Calculated properties

Calculations on CuPt-ordered Ga2PAs (under uniaxial strain of +1.5% in the [11-20] direction) with GFN1-xTB (tight binding) (remark: without LO-TO splitting) yield a highest Γ-point phonon frequency of 303 cm⁻¹. Calculations on InAlNAs [Pmm2, orthorhombic] with PBEsol yield a lowest optical-branch frequency at the BZ center (negative for an imaginary mode) of 109.7 cm⁻¹. With SevenNet-0 (machine-learned potential), we obtain for CaZnFe4O8 [R3m, rhombohedral] (under uniaxial strain of -3% in the [1-100] direction) an energy relative to the unstrained structure of 5.161 meV/atom and a σ_uniaxial (tensile > 0) of -4.611 GPa. Calculations on antiperovskite Co3ZnN (magnetic ordering: ferromagnetic) with RPBE (remark: doubtful: it includes the strain energy of another functional's geometry) yield a formation energy from the elements of -0.03 eV/atom. With r²SCAN, we obtain for Hf2WMo3N6 [P3m1] (at 1.5 GPa) a DOS near EF (about ±0.4 eV) of 0.384 states/eV per atom. Calculations on a two-dimensional (2D) nanosheet of W3MoS7Te (-1.2% in-plane biaxial strain) with GFN1-xTB (tight binding) yield a directionally averaged hole effective mass (harmonic mean) of 3.539 mₑ, an energy relative to the unstrained structure of 3.310 meV/atom and an average in-plane stress σ2D (+ tensile, − compressive) of -1.506 N/m. Calculations on WGa4 [Immm, orthorhombic] with WC (remark: doubtful: it includes the strain energy of another functional's geometry) yield a formation energy from the elements of 0.24 eV/atom. Calculations on W6CoCu [Pm-3, cubic] with PBEsol yield a mass density of 17.44 g/cm3, a mean nearest-neighbour distance of 2.505 Å, an a-axis lattice constant of 4.886 Å and an average distance from the W site to its 14 nearest neighbors of 2.839 Å.